[DFT-PBE] Cu2InSn (P4/mmm) (remark: doubtful): density of electronic states g(E) within roughly 0.2 eV on either side of the Fermi level = 0.373 states/eV per atom